Task: estimate the r2SCAN+rVV10//rev-vdW-DF2 result for CH3CH2OH* → CH2CH2OH* + H* on Ru(0001) precovered with 4.9 C2H5/nm² (1.02 nm² surface supercell) (remark: the same calculation in rev-vdW-DF2 missed its lab check on clean surfaces' barriers; the layer has a lower arrangement that the search missed; the search may have missed a lower arrangement of the layer).
Answer: activation energy from the adsorbed reactant 0.88 eV, activation energy of the reverse reaction from the separately adsorbed products 0.80 eV, apparent activation barrier, referenced to the gas-phase reactant 0.08 eV and E_TS(covered) − E_TS(clean), both relative to the gas phase 0.53 eV

Task: estimate the r2SCAN result for F on O's site next to a vacancy of O in α-Al2O3 (R-3c) (net spin 0 μB at charge +3 and 1 μB at charge +2, in a metastable form at charge +3) (remark: the pair isn't bound at some charges; such barriers missed their lab check, and real ones can be far lower).
Answer: height of the crossing point above the initial-state minimum in the configuration coordinate diagram, electron capture at q = +3 2.20 eV, activation barrier for capture of an electron at charge +3, Marcus model 1.90 eV, ΔE_b for hole capture, q = +2 (classical, from potential energy curves along the configuration coordinate) 0.08 eV and Marcus barrier for valence-band hole capture by the +2 charge state 0.07 eV

Task: estimate the r2SCAN result for the Ta(i) defect in monoclinic hafnium(IV) oxide (in the q = +3 charge state) (remark: such values missed their lab check; the ground state's spin is unsure).
Answer: initial-state O 1s BE shift vs. pristine bulk (one atom, 2.4 Å from defect center) 1.11 eV, initial-state ΔE_B(O 1s), defective minus perfect crystal, for a single atom 3.3 Å from the defect centre (lower signed value of 2 site types there) 0.48 eV, initial-state ΔE_B(O 1s) w.r.t. perfect crystal (one atom at r = 3.3 Å from defect center, higher-valued of 2 site types at this r) 0.61 eV and initial-state O 1s BE shift vs. pristine bulk (one atom, 4.7 Å from defect center) 0.80 eV

Task: estimate the HSE06 result for interstitial In near the interface of amorphous HfO2 on amorphous InGaZn4O7 (2.7 Å into the amorphous HfO2 from interface 1, bonded to 5 O at charge +3, bonded to 2 Hf + 3 O at charge +1, Fermi level at the VBM of amorphous InGaZn4O7, against tetragonal In) (remark: one site in one model; a hybrid's energy for a metal is a doubtful reference; not checked against measurements).
Answer: formation energy of the +1 charge state -1.16 eV

Q: What does rev-vdW-DF2//r2SCAN+rVV10 give for SiH3(NMe2) adsorbed on bare diamond(100), with symmetric dimers (2×1) (non-dissociative adsorption, θ = 0.99 nm⁻²) (remark: the same calculation in r2SCAN+rVV10 missed its lab check; at best metastable, as a reacted form is lower in r2SCAN+rVV10)?
A: The binding energy to the surface (negative if bound) is -0.54 eV.

Q: What does r2SCAN ΔSCF on r2SCAN+rVV10 geometries give for a C atom (in C4H9S; bonded to 2 H, C and S) of reacted BuSH (split into C4H9S (on Zr) and H (on O)) on clean (-111)-oriented monoclinic ZrO2 surface (at a coverage of 0.75/nm²) (remark: its lab check passed, but had no case like this; other products may be lower)?
A: The C 1s binding energy (referenced to the vacuum level of the adsorbate-free surface, calibrated to one measured line) is 289.94 eV.

Task: estimate the one-shot HSE06 on r2SCAN+rVV10 orbitals and geometries result for a free-standing (111) slab of monoclinic (P21/c) HfO2 with 6 cation layers (bare, 1 Al_Hf + 1 H_i per 49 Å² cell, dopants in the surface cation layer) (remark: not checked against measurements).
Answer: solution energy E_sol of Al from corundum and H2O, with release of monoclinic HfO2 0.023 eV per Al

Q: What does transition-state theory on r2SCAN+rVV10 give for the etch step (*O)SiF3 + CHF3(g) → *OCHF2 + SiF4(g) (CHF3 breaking the last Si-O back bond; once the site has reacted with 2 HF) on a-SiO2 with F at an areal density of 4.1 × 10¹⁴ cm⁻² (four-coordinate Si site, Si-F = 1.56/1.57/1.57 Å and Si-O = 1.60 Å in the initial state, 1.60 Å bond dissociates, 1.45 nm² periodic cell) (remark: this method missed its lab check on barriers; a lower path may exist; one patch of a glass that a learned potential made; one site of one small amorphous model; the surface is metastable, as it has a lower form)?
A: The common logarithm of the rate in s⁻¹ per empty site for crossing the barrier from the gas at 1 Torr and 25 °C is -43.0, the common logarithm of the rate in s⁻¹ per empty site for crossing the barrier from the gas at 1 Torr and 250 °C is -24.1, the common logarithm of the rate in s⁻¹ per empty site for crossing the barrier from the gas at 1 Torr and 600 °C is -13.9, the log10 of the forward rate constant (s⁻¹) at 25 °C, starting from the adsorbed reactant is -37.7, the log10 of the forward rate constant (s⁻¹) at 250 °C, starting from the adsorbed reactant is -16.9 and the log10 of the forward rate constant (s⁻¹) at 600 °C, starting from the adsorbed reactant is -5.7.

Q: What does r2SCAN give for a Ga atom (bonded to 6 O at 1.92 to 2.13 Å) in amorphous InGaZnO4 cooled from the melt at 3 K/ps (quenched structure 6, no defects) (remark: such values missed their lab check; a learned potential made the glass)?
A: The quadrupole interaction constant C_Q of the ⁷¹Ga nucleus is 13.5 MHz and the asymmetry η_Q of the quadrupole coupling tensor is 0.52.

Q: What does r2SCAN give for an O atom (neighbours Ga at 1.86 Å (which has 4 O), Ga at 1.92 Å (3 O), In at 2.11 Å (6 O); 3.03 Å from the defect) at an O vacancy with one H 2.7 Å away (charge -1; as H on metal; the missing O was bonded to 1 In, 1 Ga and 1 Zn; the metals nearest to the vacant site are Ga at 1.6 Å, Zn at 1.7 Å, In at 2.3 Å, Zn at 3.2 Å and Zn at 3.7 Å) in amorphous In-Ga-Zn oxide (In:Ga:Zn = 5:1:6) (remark: not checked against measurements; a learned potential made the glass; it may ionize in a larger cell; metals trap two of the electrons, and in HSE06 such forms are almost never as stable as charge +1; without the cell's charged background, about 0.2 eV higher per unit of positive charge; with the core hole its sign may differ)?
A: The initial-state O 1s core-level shift (CLS) from the mean O binding energy in the defect-free film is 0.12 eV and the defect-induced initial-state shift in the O 1s binding energy of the same atom is -0.68 eV.

Task: estimate the optB88-vdW//rev-vdW-DF2 result for the reaction SiI3OCH(CH3)2* → CH3CH(CH3)O* + SiI3* on Si-terminated C49-TiSi2(021) (axes a < c < b) (remark: the same calculation in rev-vdW-DF2 missed its lab check; only an estimate, as no saddle converged; further bonds break past the saddle).
Answer: activation energy from the adsorbed reactant 0.19 eV and apparent activation barrier, referenced to the gas-phase reactant -0.74 eV

Q: What does rev-vdW-DF2 give for a layer of atomic H on the Rh(100) surface (15.5 at./nm² of H) (remark: this method missed its lab check on pure metals)?
A: The mean adsorption energy of H per atom, gas-phase ½ H2 reference, negative if exothermic is -0.48 eV.

Q: What does transition-state theory on r2SCAN+rVV10 give for the etch step COF2(g) → COF (on 1 O) + F (on 1 W) (COF2 breaking its C-F bond) on WO3(001) (monoclinic phase, bare surface) (surface unit cell of 1.08 nm²) (remark: not checked against measurements)?
A: The log10 of the pseudo-first-order rate constant in s⁻¹ per free site, from the gas at 1 Torr and 250 °C is -2.3, the log10 of the pseudo-first-order rate constant in s⁻¹ per free site, from the gas at 1 Torr and 600 °C is -1.1, the base-10 logarithm of the forward rate constant in s⁻¹ at 25 °C, with the adsorbed state as the initial state is -5.2, the base-10 logarithm of the forward rate constant in s⁻¹ at 250 °C, with the adsorbed state as the initial state is 2.1 and the base-10 logarithm of the forward rate constant in s⁻¹ at 600 °C, with the adsorbed state as the initial state is 6.0.

Q: What does PBEsol on r2SCAN geometries give for Na diffusing interstitially in ditantalum carbide (P-3m1) (remark: not checked against measurements)?
A: The migration barrier within the (001) plane is 1.86 eV, the upper bound on the migration barrier for three-dimensional diffusion is 4.23 eV and the transition-state solution energy of Na, highest saddle, vs. elemental bulk Na is 10.19 eV.

Task: estimate the HSE06 ΔSCF on r2SCAN geometries result for an O atom (of a hydroxyl; neighbours In at 2.18 Å (which has 6 O), In at 2.19 Å (6 O); H at 0.967 Å; 0.97 Å from the defect) at an O vacancy holding two H (charge +2; as one H on metal and a hydroxyl; the missing O was bonded to 2 In and 2 Zn; nearest metals Zn at 1.9 Å, In at 2.4 Å, Zn at 2.7 Å, In at 2.7 Å and Zn at 3.1 Å) in amorphous In-Zn oxide (In:Zn = 1:2) (remark: a learned potential made the glass; without the cell's charged background, about 0.2 eV higher per unit of positive charge).
Answer: E_B(O 1s) − ⟨E_B(O 1s, defect-free film)⟩ 1.55 eV

Q: What does harmonic transition-state theory on optB88-vdW//rev-vdW-DF2 give for the reaction Co(tmeda)Cl2* → Co(tmeda)Cl* + Cl* on Si-terminated CoSi2(111) (tmeda: tetramethylethylenediamine) (remark: the same calculation in rev-vdW-DF2 missed its lab check on barriers)?
A: The log10(k_f/s⁻¹) at 200 °C is 11.6, the log10(k_f/s⁻¹) at 300 °C is 11.8, the log10(k_f/s⁻¹) at 400 °C is 11.9, the log10 of the backward rate constant in site⁻¹ s⁻¹ at 300 °C and unit coverages is 9.1 and the log10 of the probability of reaction per surface impingement from the gas at 300 °C is 0.0.